[HISS] monoclinic HfO2 (#14), complex formed by a vacant oxygen site and barium on the hafnium site, on the O site with 3 Hf neighbours at a mean 2.08 Å, net spin 0 μB at charge +2 and 1 μB at charge +1 (remark: one charge is never the lowest (negative U); one vibration describes it poorly; such values missed their lab check): effective vibrational energy ħΩ of the charge +2 state along the +2/+1 configuration coordinate = 61 meV, S (q = +1, from the q = +2 geometry) = 140, effective vibrational energy ħΩ of the charge +1 state along the +2/+1 configuration coordinate = 31 meV